Simulation summary

Formula  System  Theory  Remark  Result
monoclinic Ga$_2$O$_3$ (β phase, C2/m) with a substitutional Ge density of 9.5×10²⁰/cm³ (2.5% of the Ga lattice sites)  ordered neutral dopants, site CN = 4 (O neighbors), undoped-host lattice (r2SCAN), site sym. m, w/o SOC  r2SCAN  not checked against measurements; another form is close in energy, and other methods may prefer it  electron Fermi energy (E$_F$ − E$_c$) with the donors replaced by host atoms and their electrons compensated by jellium 1.046 eV
GaN (P63mc) with S on 2.78% of the N sites (1.2×10²¹ cm⁻³)  periodic array of neutral dopants, at the undoped r2SCAN lattice, no spin-orbit coupling  LAK on r2SCAN geometries  not checked against measurements  electron Fermi energy (E$_F$ − E$_c$) with the donors replaced by host atoms and their electrons compensated by jellium 1.304 eV
3C-SiC (space group F-43m) doped with 3.0×10²¹ cm⁻³ P occupying 6.25% of the Si sites  periodically doped with neutral impurities, r2SCAN cell parameters from before doping, excluding SOC  LAK on r2SCAN geometries  not checked against measurements  electron Fermi energy (E$_F$ − E$_c$) with the donors replaced by host atoms and their electrons compensated by jellium 0.952 eV
InGaZnO4 (R3m) with W on 11.1% of the Ga sites (1.4×10²¹ cm⁻³)  crystal with Ga and Zn in separate layers, periodic array of neutral dopants, at the undoped r2SCAN lattice, site symmetry m, no spin-orbit coupling  r2SCAN  not checked against measurements; another form is close in energy, and other methods may prefer it  ε$_F$ − ε$_c$ 1.293 eV
P63mc phase of ZnO incorporating 1.2×10²¹ Ti atoms per cm³ in place of 2.78% of its Zn atoms  periodically doped with neutral impurities, r2SCAN cell parameters from before doping, excluding SOC  HSE06 on r2SCAN geometries  not checked against measurements  Fermi level relative to the conduction band minimum in the rigid-band model of the undoped host with the same number of electrons 1.663 eV; density of states at the Fermi energy for a rigid-band model of the pristine host with equal electron density 2.9e+21 per eV per cm³
P63mc phase of ZnO incorporating 1.2×10²¹ In atoms per cm³ in place of 2.78% of its Zn atoms  periodically doped with neutral impurities, r2SCAN cell parameters from before doping, excluding SOC  HSE06 on r2SCAN geometries  not checked against measurements  ε$_F$ − ε$_c$ 1.174 eV
R3m phase of InGaZnO$_4$ with silicon impurities occupying 4% of the indium lattice sites (4.9×10²⁰ per cm³)  layered Ga/Zn ordering, periodically repeated neutral impurities, r2SCAN lattice of the pure host crystal, spin-orbit coupling not included  TASK on r2SCAN geometries  not checked against measurements  electron Fermi energy (E$_F$ − E$_c$) with the donors replaced by host atoms and their electrons compensated by jellium 0.718 eV
ZnO (P63mc) with B on 2.78% of the Zn sites (1.2×10²¹ cm⁻³)  periodic array of neutral dopants, at the undoped r2SCAN lattice, no spin-orbit coupling  r2SCAN  not checked against measurements  Fermi level relative to the conduction band minimum in the rigid-band model of the undoped host with the same number of electrons 1.216 eV; density of states at the Fermi energy for a rigid-band model of the pristine host with equal electron density 2e+21 per eV per cm³
SiGe (F-43m) with Bi on 0.926% of the Si sites (2.2×10²⁰ cm⁻³)  ordered alloy, periodic array of neutral dopants, at the undoped r2SCAN lattice, no spin-orbit coupling  r2SCAN  not checked against measurements  Fermi level relative to the conduction band minimum in the rigid-band model of the undoped host with the same number of electrons 0.105 eV; density of states at the Fermi energy for a rigid-band model of the pristine host with equal electron density 3.1e+21 per eV per cm³
Ge-site-doped SiGe (F-43m) with 3.7×10²⁰ P atoms per cm³ (1.56% of that sublattice)  non-SOC calculation, ordered alloy host at its undoped r2SCAN lattice constants, periodic neutral impurity array  TASK on r2SCAN geometries  not checked against measurements  ε$_F$ − ε$_c$ 0.140 eV
4H-SiC (P63mc) with As on 2.08% of the Si sites (1.0×10²¹ cm⁻³)  periodic array of neutral dopants, site beside 4 C (quasi-cubic), at the undoped r2SCAN lattice, site symmetry 3m, no spin-orbit coupling  LAK on r2SCAN geometries  not checked against measurements; another form is close in energy, and other methods may prefer it  Fermi level relative to the conduction band minimum in the rigid-band model of the undoped host with the same number of electrons 0.324 eV; density of states at the Fermi energy for a rigid-band model of the pristine host with equal electron density 6.7e+21 per eV per cm³
Si (Fd-3m) with Sb on 1.56% of the Si sites (7.7×10²⁰ cm⁻³)  periodic array of neutral dopants, at the undoped r2SCAN lattice, no spin-orbit coupling  r2SCAN  not checked against measurements  ε$_F$ − ε$_c$ 0.231 eV